Computed values

Crystal, Space group, Case, Method, Remark, Result
TaAu6Ag, "C2/m, No. 12", -, DFT (r2SCAN), -, density of states within about 0.2 eV of the Fermi level 0.346 states/eV per atom
TiNb3CN3, "P3m1, No. 156", "-3.6% uniaxial strain along [11-20], other dimensions held", DFT (r2SCAN), -, "density of states within about 0.2 eV of the Fermi level 0.389 states/eV per atom; energy relative to the unstrained cell 21.09 meV/atom; uniaxial stress, positive in tension -17.73 GPa"
Cd3SeTe2, "I4/mmm, No. 139", at 3 GPa, DFT (LDA), -, density of states within about 0.2 eV of the Fermi level 0.379 states/eV per atom
Sr2GaO3Br, "P4/nmm, No. 129", at 9 GPa, ωB97X, -, computed smallest direct gap 9.813 eV
Ba4GeTeIBr, "Imma, No. 74", Imma order with 50% unlike pairs, DFT (r2SCAN), -, formation energy -1.72 eV per atom
Mo4IrCoSi2, "P-4m2, No. 115", -, DFT (r2SCAN), -, bulk modulus 253 GPa
MgMoN2, "P63/mmc, No. 194", -, hybrid DFT (HSE06), -, electron effective mass 0.50 electron masses
TiMnCoPt, "Pmmm, No. 47", -, DFT (LDA), -, magnetic moment 0.47 μB per atom
LiNbO3-type ZnPbO3, -, -, hybrid DFT (HSE06), -, volume 12.2 Å³ per atom
KCuH3, "P63/mmc, No. 194", -, DFT (r2SCAN), without LO-TO splitting, highest zone-center phonon 1391 cm⁻¹
MnRu, "Pm-3m, No. 221", -, hybrid DFT (HSE06), doubtful, computed band gap 0.00 eV
Sc3TiO, "Pm-3m, No. 221", -, hybrid DFT (HSE06), not the ground state, computed band gap 0.00 eV
In4As3Sb, "P-4m2, No. 115", -, DFT (r2SCAN), -, lattice constant a 4.405 Å; lattice constant c 12.43 Å; density 5.547 g/cm³; mean distance to the nearest neighbour 2.680 Å
HfZrZn2Ga4, I4/mmm, +0.5% biaxial strain in the (110) plane, DFT (r2SCAN), -, strain normal to the (110) plane -0.292 %
Ni3Au3Sn2, Pm, "+1.6% biaxial strain in the (001) plane, other dimensions held", PET-OMat-S (machine-learned potential), -, "energy relative to the unstrained cell 6.537 meV/atom; mean in-plane stress, positive in tension 3.867 GPa"
In3AlP4, "R-3m, No. 166", -, DFT (LDA), doubtful, density of states within about 0.2 eV of the Fermi level 0.495 states/eV per atom
InGaAlSb3, "Cm, No. 8", -1.5% uniaxial strain along [001], MS-PBEl, -, computed band gap 0.50 eV
TaCoAg, Cmcm, +0.8% uniaxial strain along [010], DFT (PBEsol), -, "density of states within about 0.2 eV of the Fermi level 0.637 states/eV per atom; energy relative to the unstrained cell 0.424 meV/atom; uniaxial stress, positive in tension 1.310 GPa"
Ba3PtPd8, "R-3m, No. 166", -, PET-OMAD-S (machine-learned potential), -, shear modulus (Hill average) 34.55 GPa; Young's modulus (Hill average) 92.82 GPa; elastic constant C11 137.7 GPa; elastic constant C12 78.78 GPa; elastic constant C13 71.52 GPa; elastic constant C33 172.9 GPa
MgBe3Te4, "P-43m, No. 215", -, DFT (r2SCAN), -, computed band gap 2.52 eV
Hf2Ti2NbN5, "R-3m, No. 166", -1.2% biaxial strain in the (0001) plane, DFT (r2SCAN), -, "density of states within about 0.2 eV of the Fermi level 0.341 states/eV per atom; energy relative to the unstrained cell 4.945 meV/atom; mean in-plane stress, positive in tension -6.215 GPa"
Pb2SrCaSe4, "P2/m, No. 10", -, PET-MAD-S 1.6 (machine-learned potential), -, volume 29.2 Å³ per atom
Hf2V3Rh, R-3m, "+1% biaxial strain in the (0001) plane, other dimensions held", hybrid DFT (HSE06), -, computed band gap 0.00 eV
C24H15F6O8NS8, "P-1, No. 2", -, rVV10, -, computed band gap 0.31 eV